Computed values

Task: estimate the PBE+D3(BJ) result for Ta2W2Se7Te (No. 1) (under uniaxial strain of +0.8% in the [001] direction) (remark: doubtful: it relaxed to a cell whose proportions differ from the given one's by over 8%).
Answer: N(E) within ~0.4 eV of E_F 0.500 states/eV per atom, energy relative to the unstrained structure 0.470 meV atom⁻¹ and uniaxial stress (tension positive) 0.967 GPa